Computed values

We ran DFT (PBEsol) on Zn2SeTe [P3m1, #156] and found that its elastic constant C13 is 32.10 GPa, its elastic constant C33 is 110.2 GPa, its elastic constant C44 is 20.94 GPa, its Poisson's ratio (Hill average) is 0.303, its longitudinal speed of sound in a polycrystal is 4.010 km/s and its transverse speed of sound in a polycrystal is 2.130 km/s. We ran BEEF-vdW on Ta3Al5 [Cmmm] and found that its density of states within about 0.2 eV of the Fermi level is 0.486 states/eV per atom. We ran optB88-vdW on NbIrPb [F-43m, #216] and found that its mean electron mass is 0.22 electron masses. When Zr4Al5B3 [P-6m2, #187] is calculated with PET-OMAD-S (machine-learned potential), the volume is 15 Å³ per atom. When Pb4HgS3Se2 [R3m, #160] is calculated with LAK (remark: doubtful), the mean electron mass is 0.27 electron masses. When Ga5P3Sb2 [R3m] (+0.8% uniaxial strain along [11-20]) is calculated with SevenNet-0 (machine-learned potential), the energy relative to the unstrained cell is 0.278 meV/atom and the uniaxial stress, positive in tension is 0.467 GPa. We ran HISS on TiRhAl5 [P4/mmm] and found that its volume is 16 Å³ per atom. When LiSc2NbO6 [R3, #146] is calculated with DFT (PBEsol), the calculated smallest direct gap is 3.912 eV. When PbGa2S2Se2 [Cccm] is calculated with hybrid DFT (HSE06), the calculated smallest direct gap is 3.102 eV. When 15R-ZnS [R3m] (+3.6% uniaxial strain along [11-20], other dimensions held) is calculated with DFT (PBEsol), the lowest optical phonon at the zone centre (negative if imaginary) is 48.20 cm⁻¹, the mean electronic relative permittivity is 6.058 and the long-wavelength refractive index (mean over directions) is 2.461. In experiments on unstrained ZnS (cubic, F-43m), the refractive index is 2.35 (at 633 nm, bulk, mean index). In experiments on unstrained ZnS (phase not stated), the electronic permittivity is 5.13. When RbGeP [R3m, #160] is calculated with r2SCANh+SOC, the calculated smallest direct gap is 1.521 eV. We ran DFT (r2SCAN) on Ti2ZnGa3 [R-3m] (on the lattice of Zr2ZnGa3) and found that its density of states within about 0.2 eV of the Fermi level is 0.617 states/eV per atom, its Drude plasma energy (mean over directions) is 2.511 eV, its Drude plasma energy (in the basal plane) is 2.574 eV, its Drude plasma energy (along c) is 2.380 eV, its resistivity times mean free path, ρλ (mean over directions) is 21.26 10⁻¹⁶ Ω m² and its resistivity times mean free path, ρλ (in the basal plane) is 20.45 10⁻¹⁶ Ω m². When V5Ga [P2/m, #10] is calculated with MACE-MPA-0 (machine-learned potential), the highest zone-centre vibration of the computed cell is 245.3 cm⁻¹. We ran PBEsol+D3(BJ) on CsLiZnF6 [P312] and found that its energy of formation is -2.0 eV per atom. We ran HISS on HfAu4 [I4/m, #87] (remark: without LO-TO splitting) and found that its top optical phonon is 142 cm⁻¹. We ran PET-OMAD-S (machine-learned potential) on K2PdS2 [Immm, #71] and found that its mean lattice thermal conductivity at 300 K is 3.010 W/(m K) and its mean lattice thermal conductivity at 300 K with a single isotope of each element is 3.056 W/(m K). We ran PET-OMat-S (machine-learned potential) on In3BN2P2 [Pm, #6] and found that its volume is 17 Å³ per atom. We ran hybrid DFT (HSE06) on MgHgO2 [Pmmn] and found that its calculated band gap is 0.7 eV. When SrSnSSe [Pmm2, #25] is calculated with B1WC, the calculated smallest direct gap is 0.978 eV. We ran DFT (PBEsol) on MgSiP2O8 [C2/m, #12] and found that its volume is 10 Å³ per atom. When Sr2CdAsSb [Cmc21] (+1.5% biaxial strain in the (010) plane) is calculated with hybrid DFT (HSE06), the volume is 32 Å³ per atom. We ran WC on TaPbP [P4/nmm] and found that its calculated band gap is 0.0 eV. We ran WC on InCuSn [F-43m, #216] and found that its energy of formation is 0.0 eV per atom. When Sc2ZrAl6 [P6/mmm, #191] is calculated with PET-OMat-S (machine-learned potential), the energy of formation is -0.5 eV per atom.